DFT results

compound; space group; case; measured; method; result
ordered Ta0.75Nb0.25Co2; R3m, no. 160; treated as non-magnetic; -; GGA-PBEsol; "density of states within about 0.4 eV of the Fermi energy 1.432 states/eV per atom; energy relative to the ferromagnetically initialized state 1.15 meV per Co atom"
chalcopyrite MgSiN2; -; -1.6% strain applied along the [001] axis; unstrained MgSiN2 (Pna21): density = 3.12 g/cm³ (X-ray density, X-ray powder diffraction); GGA-PBE; "cell parameter a 4.656 Å; unit cell dimension c 7.952 Å; mass per unit volume 3.098 g/cm3; average nearest-neighbour interatomic distance 1.849 Å; minimum first-shell coordination distance d_min of N 1.762 Å; longest N bond length in the first coordination shell 1.762 Å"